Simulation summary

Crystal & Space group & System & Method & Remark & Result \\
\hline
tetragonal Ti₃WZn₂ & P4/mmm, #123 & Ga replacing Zn, substitution level 1/8 & SG4 & doubtful: it includes the strain energy of another functional's geometry & substitution energy -0.9 eV \\
(100)-oriented orthorhombic Ba₂MgP₂ surface & Cmc2₁, #36 & 6.6 Å thick layer & HISS & - & calculated smallest direct gap 0.914 eV \\
tetragonal Ga₃In₄Sb₇ & I-4m2, #119 & - & HSE06 & - & calculated widest gap near the Fermi level 0.349 eV; calculated gap between filled and empty levels 0.349 eV \\
orthorhombic SbSc₅Se₄ & Immm, #71 & - & HSE06 & - & calculated band gap 0.0 eV \\
monoclinic HO₂RbS & C2/m, #12 & N replacing O (site 2 of 3), substitution level 1/16 & r2SCAN & - & lattice constant a 10.41 Å; lattice constant b 5.948 Å; lattice constant c 11.90 Å; mean distance from the doped site to its nearest neighbour 1.539 Å; change in volume per atom 1.057 % \\
tetragonal ordered RuGe₀.₁₂₅Si₀.₈₇₅ & P4/mmm, #123 & - & revTPSS & - & density of states within about 0.4 eV of the Fermi level 0.164 states/eV per atom \\
(100)-oriented orthorhombic perovskite GeO₃Zn surface & - & 5.1 Å thick layer & r2SCAN & - & surface energy 1.1 J/m² \\
(001)-oriented triclinic CCaO₃ surface & P-1, #2 & 18.7 Å thick layer & HISS & - & calculated smallest direct gap 7.126 eV \\
(11-20)-oriented rhombohedral CuNiYZn surface & R3m, #160 & 8.3 Å thick layer & r2SCAN & - & mean distance to the nearest neighbour 2.483 Å; distance between the film's outermost nuclei 6.235 Å; shortest distance between two atoms 2.353 Å \\
Ti4Si3Ge & P2/m & neutral Si vacancy (site 3 of 3), 32-atom cell & HSE06 & - & density of states within about 0.4 eV of the Fermi level 0.443 states/eV per atom \\
monoclinic Mo₄Nb₄W₃ & C2/m, #12 & - & PBEsol & - & bulk modulus 256 GPa \\
cubic Co₇Si & Fm-3m, #225 & Sb replacing Si, substitution level 1/4 & r2SCAN & doubtful & substitution energy 1.8 eV \\
Sc4Pt2CuZn & R-3m & (11-20) surface, 11.5 Å film & HISS & doubtful: it includes the strain energy of another functional's geometry & surface energy 1.4 J/m² \\
Mg3Y4Sn & R-3m & - & PBEsol & - & density of states within about 0.4 eV of the Fermi level 0.809 states/eV per atom \\
monoclinic Pd₅Pt & C2/m, #12 & neutral H interstitial defect, supercell size: 36 atoms & r2SCAN & - & density of states within about 0.4 eV of the Fermi level 1.598 states/eV per atom \\
Pt2Cu3 & P42/m & (001) surface, 7.6 Å film & PBEsol & - & surface energy 2.1 J/m² \\